Calculated properties

We ran DFT-r2SCAN on an O atom (bonded to 1 In, 1 Ga and 2 Zn; 3.63 Å from the defect) at an O vacancy (charge 0; the missing O was bonded to 2 In and 1 Ga; nearest metals Ga at 1.1 Å, In at 2.0 Å, In at 3.0 Å, Zn at 3.2 Å and In at 3.6 Å) in amorphous InGaZnO4 (cooled at 270 K/ps) (remark: not checked against measurements; a learned potential made the glass; includes a lasting rearrangement of the glass; with the core hole its sign may differ) and found that its initial-state O 1s binding energy relative to the average for oxygen in the defect-free film is 0.38 eV and its initial-state ΔBE(O 1s) vs. the same atom without the defect is -0.47 eV.
When an O atom (bonded to 3 Ga; to 2 Ga and 1 Zn without the defect; 3.87 Å from the defect) at an O vacancy holding one H (charge +1; as H on metal; the missing O was bonded to 2 Ga and 1 Zn; nearest metals Ga at 1.9 Å, Ga at 2.0 Å, Ga at 3.2 Å, Ga at 3.3 Å and Zn at 3.5 Å) in amorphous ternary oxide containing gallium and zinc in a mole ratio of 5 to 1 is calculated with DFT-r2SCAN (remark: not checked against measurements; a learned potential made the glass; without the cell's charged background, about 0.2 eV higher per unit of positive charge; with the core hole its sign may differ), the initial-state O 1s binding energy relative to the average for oxygen in the defect-free film is -0.36 eV and the initial-state ΔBE(O 1s) vs. the same atom without the defect is -0.38 eV.
We ran DFT-r2SCAN on an O atom (bonded to 2 Ga and 1 Zn; to 2 Ga and 2 Zn without the defect; 2.34 Å from the defect) at interstitial H (charge +1; as a hydroxyl; nearest metals Zn at 2.5 Å, Zn at 2.5 Å, Zn at 2.7 Å, Zn at 2.9 Å and Zn at 3.2 Å) in amorphous Ga-Zn oxide (Ga:Zn = 1:2) (remark: not checked against measurements; a learned potential made the glass; includes a lasting rearrangement of the glass; without the cell's charged background, about 0.2 eV higher per unit of positive charge; with the core hole its sign may differ) and found that its initial-state O 1s binding energy relative to the average for oxygen in the defect-free film is -0.50 eV and its initial-state ΔBE(O 1s) vs. the same atom without the defect is -0.35 eV.
We ran DFT-r2SCAN on an O atom (bonded to 1 In, 1 Ga and 1 Zn; 2.63 Å from the defect) at an O vacancy holding two H (charge +2; as one H on metal and a hydroxyl; the missing O was bonded to 1 In, 1 Ga and 2 Zn; nearest metals Ga at 1.7 Å, Zn at 2.1 Å, Zn at 2.3 Å, In at 2.8 Å and Ga at 3.5 Å) in amorphous In-Ga-Zn oxide (In:Ga:Zn = 1:3:2) (remark: not checked against measurements; a learned potential made the glass; without the cell's charged background, about 0.2 eV higher per unit of positive charge; with the core hole its sign may differ) and found that its initial-state O 1s binding energy relative to the average for oxygen in the defect-free film is 0.00 eV and its initial-state ΔBE(O 1s) vs. the same atom without the defect is 0.44 eV.